Calculated properties

With r2SCAN+rVV10//rev-vdW-DF2, we obtain for RuH(PF₂)(PF₃)* dissociation into RuH(PF₂)* and PF₃* on Ru(0001) (remark: this method puts whole depositions too far uphill) a ΔE of reaction with adsorbates at infinite separation of -0.24 eV.

With r2SCAN+rVV10//rev-vdW-DF2, we obtain for cyclo[CH(O)CHCH₂CHCHCH]* → cyclo[CCH(O)CHCHCHCH₂]* + H* on Rh(211) (remark: not checked against measurements; the slab's lower magnetic state isn't used) a ΔE of reaction with adsorbates at infinite separation of -0.55 eV.

Calculations on the reaction SiCl2N(CH3)2* → N(CH3)2* + SiCl2* on Si-terminated hexagonal MoSi2(10-11) with rev-vdW-DF2 (remark: not checked against measurements) yield a ΔE of reaction with adsorbates at infinite separation of -0.16 eV.

With optB88-vdW//r2SCAN+rVV10, we obtain for the reaction O-H* + Mo(NtBu)2(NMe2)2 → O-Mo(NtBu)2(NMe2)* + HNMe2 (Mo(NtBu)2(NMe2)2 = bis(tert-butylimido)bis(dimethylamido)molybdenum) at a full inhibitor layer of ethanol (bound by EtOH + OH* → C2H5O* + H2O; 5.4 per nm²) on amorphous Al₂O₃ with 7.2 OH/nm² (1.11 nm² periodic slab model) (remark: not checked against measurements; a surface atom is drawn up, over an unknown barrier; one patch of a glass that a learned potential made; the slab has a lower form) an energy of the adsorbed products relative to the separated reactants of 0.69 eV.

With rev-vdW-DF2, we obtain for the H-transfer step from adsorbed CH₂C(O)CHCHCH to the Mo(110) surface, CH₂C(O)CHCHCH* → CH₂C(O)CHCCH* + H* (remark: not checked against measurements) a ΔE of reaction with adsorbates at infinite separation of -0.45 eV.

With optB88-vdW//r2SCAN+rVV10, we obtain for the reaction SiMe3(NMe2) → C5H14NSi* + H* (by C-H scission; SiMe3(NMe2) = (dimethylamino)trimethylsilane) on clean (111) facet of Ir (1.02 nm² periodic slab model) (remark: not checked against measurements) a reaction energy with the products still adsorbed and the surface annealed, referenced to the separated reactants of -1.49 eV.

With optB88-vdW//r2SCAN+rVV10, we obtain for the reaction PhNMe2 → C8H10N* + H* (by C-H scission; PhNMe2 = N,N-dimethylaniline) on clean (110) facet of W (1.13 nm² periodic slab model) (remark: not checked against measurements) an energy of the adsorbed products relative to the separated reactants of -3.47 eV.

Calculations on the reaction O-H* + Ru(PhEt)(Et-chd) → O-Ru(PhEt)(Et-chd·H)* (Ru(PhEt)(Et-chd) = (1-ethyl-1,4-cyclohexadiene)(ethylbenzene)ruthenium) at a full inhibitor layer of butylphosphonic acid (bound by BuPO3H2 + OH* → PC4H10O3* + H2O; 3.4 per nm²), less one molecule per cell, on amorphous SiO2 with 4.1 OH per nm² (1.45 nm² cell) with rev-vdW-DF2//r2SCAN+rVV10 (remark: not checked against measurements; a spectator ligand has slipped on or left its metal; one patch of a glass that a learned potential made; the slab has a lower form) yield an energy of the adsorbed products relative to the separated reactants of 1.14 eV.

Calculations on the elementary step AlH(CH₃)F* → Al(CH₃)F* + H* on the Al-terminated (110) surface of γ-TiAl with RPBE//rev-vdW-DF2 (remark: this method puts whole depositions too far uphill) yield a ΔE of reaction with adsorbates at infinite separation of -0.48 eV.

With r2SCAN+rVV10, we obtain for the reaction RuO4 → RuO3* + O* at a full inhibitor layer of butanal (bound by butanal → C4H7O* + ½ H2; 5.6 per nm²) on bare TiN(100) (1.78 nm² cell) (remark: not checked against measurements; other bonds change too; the inhibitors move aside, over an unknown barrier) an energy of the adsorbed products relative to the separated reactants of -7.21 eV.

With RPBE//rev-vdW-DF2, we obtain for cyclo[CH₂CHCHCHCHCHCHCH]* → cyclo[CCHCH₂CHCHCHCHCH]* + H* on Cu(111) (remark: not checked against measurements) a ΔE of reaction with adsorbates at infinite separation of 0.90 eV.

With optB88-vdW//rev-vdW-DF2, we obtain for AlH(CH₃)Cl(ads) → AlH(CH₃)(ads) + Cl(ads) on Al-terminated RuAl(100) (remark: this method puts whole depositions too far uphill) a ΔE of reaction with adsorbates at infinite separation of 0.55 eV.

Calculations on the reaction H* + H* → H2(g) (recombinative desorption; both atoms leave one Ge atom) with both atoms from the first of two neighbouring top atoms that aren't dimerised (GeH-H and GeH-H) on H-covered Si(001)-2×1 (2.36 nm² cell) with RPBE//r2SCAN+rVV10 (remark: not checked against measurements) yield a reaction energy including product desorption of 0.48 eV and a reaction energy to the adsorbed products, before desorption of 0.93 eV.